With PBEsol, we obtain for a (111)-oriented surface of magnesium ruthenium antimonide (MgRu2Sb) [Fm-3m, cubic] a surface energy per unit area of 2.0 J/m2.
With r2SCAN, we obtain for the (111) surface of Ir2Si [Pnma] a surface energy per unit area of 2.4 J/m2.
Calculations on BiCu16Al15Se16S16(20-3) [C2, monoclinic] with r2SCAN yield a surface energy per unit area of 0.5 J/m2.
With r2SCAN, we obtain for Zn8Ge4Si4P15N(101) [P1, triclinic] (remark: may be polar) a surface energy per unit area of 1.1 J/m2.
Calculations on inverse spinel magnesium indium sulfide(001) [Imma, orthorhombic] with LDA yield a surface energy per unit area of 0.7 J/m2.
Calculations on a (111)-oriented surface of Rh5InGa4 intermetallic [P4/mmm, tetragonal] with r2SCAN yield a surface energy per unit area of 1.6 J/m2.
Calculations on the (001) surface of CaIrAl4Si2 [P4/mmm] with r2SCAN yield a surface energy per unit area of 1.0 J/m2.
With r2SCAN+rVV10, we obtain for a (110)-oriented surface of thallium mercury telluride (Tl2Hg5Te8) [I-4m2, tetragonal] a surface energy per unit area of 0.4 J/m2.
With r2SCAN, we obtain for a (10-10)-oriented surface of Lu2CoAl3 intermetallic [P63/mmc, hexagonal] a surface energy per unit area of 1.5 J/m2.
With r2SCAN+rVV10, we obtain for Ruddlesden–Popper Ba3Zr2O7(101) a surface energy per unit area of 1.2 J/m2.
Calculations on the (001) surface of Pr3Cu4Sn4 [Immm] with r2SCAN yield a surface energy per unit area of 1.2 J/m2.
Calculations on a (103)-oriented surface of MgIn2Te4 (magnesium indium telluride) [I-4, tetragonal] with r2SCAN yield a surface energy per unit area of 0.4 J/m2.